First-principles data

Formula	Symmetry	Case	Functional	Remark	Result
Rh(Me-amd)(CO) + HBr → RhH(Me-amd)Br(CO) (oxidative addition, gas phase)	-	Me-amd: N,N'-dimethylacetamidinate	r²SCAN-D4//ωB97X-D3(BJ)	the same calculation in ωB97M-V missed its lab check on transition metals' reaction enthalpies	reaction enthalpy ΔH$_r$ (298 K) -181.8 kJ/mol
amorphous In-Ga mixed oxide with a molar In-to-Ga ratio of 3:1	-	O atom (of a hydroxyl; neighbours Ga at 2.11 Å (which has 6 O), In at 2.27 Å (6 O), In at 2.57 Å (6 O); H at 0.974 Å; 0.97 Å from the defect) at interstitial H (charge +1; as a hydroxyl; nearest metals Ga at 2.4 Å, In at 2.6 Å, In at 2.7 Å, In at 2.8 Å and In at 3.1 Å), broadening width 1 eV, energies corrected to reproduce the experimental peak in ZnO	LAK with a full core hole on r²SCAN geometries	such values missed their lab check; a learned potential made the glass	E$_{onset}$ (O K-edge, σ = 0.25 Mb) 533.57 eV; O K-edge XAS centroid (528–548 eV) 539.41 eV; E$_{peak}$ (O K-edge XAS, peak 1 of 3) 536.7 eV; O K-edge absorption peak energy (2nd of 3 peaks) 541.3 eV; O K-edge XAS peak energy E$_{peak}$ (3rd of 3) 544.9 eV
fluorinated α-Al$_2$O$_3$ (0001) surface with an F coverage of 15.3 nm⁻²	-	ligand transfer F* + In(CH3)3 → CH3* + InF(CH3)2, which hands CH3 to a top Al atom (originally bonded to 3 O and 3 F), surface area of 1.37 nm² per cell	transition-state theory on r²SCAN+rVV10	this method missed its lab check on barriers; the products lie above the transition state	log10 of the rate constant (s⁻¹) from the adsorbed state at 150 °C -3.6; log10 of the rate constant (s⁻¹) from the adsorbed state at 250 °C -0.6; log10 of the rate constant (s⁻¹) from the adsorbed state at 350 °C 1.5
4H-SiC	-	$\mathrm{O_{i}}$–$\mathrm{Sc_{Si}}$ complex, 4H polytype, charge 0, spin 1/2, on the quasi-cubic site of Si, about Cs symmetry, nucleus: Si with 4 C at 1.83 to 1.88 Å, 1.83 Å from the atom with the most spin, mean of 2 alike	HSE06	-	site spin magnetisation (Voronoi-cell integration) 0.004 electrons; spin-up minus spin-down s occupation in the atom's PAW sphere -0.003 electrons; site-projected net spin of p character (PAW sphere) -0.010 electrons; d-orbital spin population in the atom's PAW sphere 0.010 electrons
HfB2	P6/mmm	Be on B's site, rich limits set by the pure elements or spontaneous vacancies, ignoring other compounds	optB86b-vdW on r²SCAN geometries	not checked against measurements; may not be converged with the cell's size	solution energy of Be under Hf-rich conditions, relative to bulk Be -0.82 eV; solution energy of Be under B-rich conditions, relative to bulk Be 0.75 eV
amorphous In-Ga mixed oxide with a molar In-to-Ga ratio of 1:5	-	O atom (bonded to 3 Ga; 3.83 Å from the defect) at an O vacancy holding two H (charge +2; as one H on metal and a hydroxyl; the missing O was bonded to 3 Ga; nearest metals Ga at 1.9 Å, Ga at 2.2 Å, Ga at 2.3 Å, In at 3.5 Å and Ga at 3.7 Å)	LAK on r²SCAN geometries	such values missed their lab check; a learned potential made the glass	nuclear quadrupole coupling constant C_Q of ¹⁷O 5.16 MHz
amorphous SiBCN containing 8 atomic percent hydrogen (modeled as Si$_{28}$B$_{24}$N$_{54}$C$_8$H$_{10}$)	-	one NO molecule, single-cell bottleneck, center-to-nearest-atom distance 1.73 Å in the pristine glass, closest approach 2.03 Å between O and H	transition-state theory on r²SCAN+rVV10	not checked against measurements; the glass is a bond-switching model; the search can miss sites where the gas takes an electron or reacts; may hold only below about 10^4 Pa; for the intact gas, which may also react with the glass; what the saddle joins is unconfirmed; the barrier is only a lower bound for its path; the top is approximate, as no saddle converged; uncertain by an order of magnitude or more; a real film may be far more permeable	log10 P at 25 °C for that cell (dilute-gas permeability P in mol/(m·s·Pa)) -17.9
reaction Co(Me-amd)2(g) + 2 SiH2I2(g) → CoSi2(s) + 2 C2H2(g) + 4 HCN(g) + 7 H2(g) + 2 I2(g)	-	Me-amd: N,N'-dimethylacetamidinate	ωB97M(2) with measured sublimation enthalpies and rev-vdW-DF2's formation energy of the solid	the same calculation in ωB97M-V missed its lab check	298 K reaction enthalpy 10.33 eV